DFT results

Crystal  Symmetry  Case  Method  Result
InCu3Ga4O8  Pmm2  neutral In-on-Ga antisite (site 1 of 2), 32-atom cell, from the pure elements  r²SCAN+D3(BJ)  formation energy 1.5 eV
ScInTiZnN  Pmmm  -  BEEF-vdW  DOS within ~0.4 eV of EF 0.713 states/eV per atom; mixing energy relative to Sc2TiZnN and In2TiZnN in the P4/mmm structure -36.55 meV atom⁻¹
TiNbVSn  F-43m  -  GGA-PBEsol  C12 130.4 GPa; C44 61.13 GPa; maximum local spin moment 0.819 μ_B; polycrystalline Poisson's ratio ν (Hill average) 0.360; aggregate compressional wave velocity VP 5.225 km/s; speed of sound (shear waves, polycrystal) 2.441 km/s
LaAuCuGa2  P4/nmm  -  GGA-PBEsol  lowest optical-branch frequency at the BZ center (negative for an imaginary mode) 61.00 cm^-1